Simulation summary

Calculations on a free-standing (-111) film of 6 cation layers cut from monoclinic (P21/c) HfO2 (bare, doped with 1 Mg for Hf and 1 O vacancy per 44 Å² cell, dopants in the second cation layer) with PBEsol on r²SCAN+rVV10 geometries (remark: the same calculation in r2SCAN+rVV10 missed its lab check) yield a segregation energy from the film's middle (negative if favorable) of -0.272 eV per Mg.